Simulation summary

AgTeO₄ (P2₁/c) / PBEsol+U / centre of the most intense infrared absorption band: 464 cm^-1 / integrated IR intensity (strongest peak): 755 km/mol / IR intensity summed over all modes: 4990 km/mol / ω_LO,max: 676 cm^-1